First-principles data

| Formula | Symmetry | Theory | Result |
|---|---|---|---|
| LiMnNiGe (lithium manganese nickel germanide) | F$\bar{4}$3m, No. 216 | r2SCAN | bare conduction-electron plasma energy E$_p$ 5.32 eV; first (lowest) plasmon energy 1.27 eV; width of the transparent window on the high-energy side of the plasmon 0.00 eV; percentage of solar radiation absorbed by an opaque slab 50 %; fraction of daylight transmitted by a 10-nm-thick film 29 %; ⟨ε$_2$^inter⟩ (800–2500 nm) 7.1 |
| Ba-Pt-Zn compound BaPt$_2$Zn$_4$ | P4$_2$/mnm, No. 136 | r2SCAN | bare conduction-electron plasma energy E$_p$ 4.88 eV; lowest unscreened intraband plasma energy over electric-field directions 4.23 eV; first (lowest) plasmon energy 11.17 eV; percentage of solar radiation absorbed by an opaque slab 41 %; fraction of daylight transmitted by a 10-nm-thick film 23 %; spectral extent of optical hyperbolicity 0.00 eV |
| NPPuZn | R$\bar{3}$m, No. 166 | r2SCAN | bare conduction-electron plasma energy E$_p$ 1.44 eV; lowest unscreened intraband plasma energy over electric-field directions 0.98 eV; first (lowest) plasmon energy 16.37 eV; percentage of solar radiation absorbed by an opaque slab 63 %; fraction of daylight transmitted by a 10-nm-thick film 52 %; spectral extent of optical hyperbolicity 0.00 eV |
| Ta-Co-Pd compound TaCo$_4$Pd | F$\bar{4}$3m, No. 216 | r2SCAN | bare conduction-electron plasma energy E$_p$ 3.69 eV; first (lowest) plasmon energy 9.64 eV; LSPR quality factor −ε′/ε″ (λ = 633 nm) 0.22; percentage of solar radiation absorbed by an opaque slab 38 %; fraction of daylight transmitted by a 10-nm-thick film 20 %; ⟨ε$_2$^inter⟩ (800–2500 nm) 54 |
| Er$_2$CuGe$_6$ (erbium copper germanide) | Amm2, No. 38 | r2SCAN | bare conduction-electron plasma energy E$_p$ 4.02 eV; lowest unscreened intraband plasma energy over electric-field directions 2.95 eV; first (lowest) plasmon energy 16.23 eV; LSPR quality factor −ε′/ε″ (λ = 633 nm) 0.22; percentage of solar radiation absorbed by an opaque slab 35 %; fraction of daylight transmitted by a 10-nm-thick film 20 % |
| YPt2Ge2 | P4/nmm | r2SCAN | bare conduction-electron plasma energy E$_p$ 4.87 eV; lowest unscreened intraband plasma energy over electric-field directions 3.53 eV; LSPR quality factor −ε′/ε″ (λ = 633 nm) 0.32; percentage of solar radiation absorbed by an opaque slab 42 %; fraction of daylight transmitted by a 10-nm-thick film 40 %; ⟨ε$_2$^inter⟩ (800–2500 nm) 28 |
| Ag$_5$BiSe$_6$ (silver bismuth selenide) | C2/m, No. 12 | r2SCAN | bare conduction-electron plasma energy E$_p$ 3.12 eV; lowest unscreened intraband plasma energy over electric-field directions 1.75 eV; first (lowest) plasmon energy 2.18 eV; width of the transparent window on the high-energy side of the plasmon 0.00 eV; LSPR quality factor −ε′/ε″ (λ = 633 nm) 0.12; percentage of solar radiation absorbed by an opaque slab 47 % |
| Ca4InSn3 | Pmm2 | r2SCAN | bare conduction-electron plasma energy E$_p$ 2.35 eV; lowest unscreened intraband plasma energy over electric-field directions 0.92 eV; first (lowest) plasmon energy 11.88 eV; percentage of solar radiation absorbed by an opaque slab 56 %; fraction of daylight transmitted by a 10-nm-thick film 24 %; spectral extent of optical hyperbolicity 0.58 eV |